Within rev-vdW-DF2, Si$_2$H$_6$(ad) → 2 SiH$_3$(ad) on Si-terminated CoSi$_2$(111), precovered with 9.9 Cl per nm² (simulation cell of 1.12 nm² in the surface plane) (remark: this method missed its lab check on clean surfaces' barriers; the layer has a lower arrangement that the search missed; the surface itself rearranges; the layer rearranges into a higher form than its reference, and a lower one may exist; may include a further rebuilding of the surface; no saddle, and the path may rise further) is found to have an apparent barrier along the proposed path, referenced to the gas-phase reactant of 3.92 eV.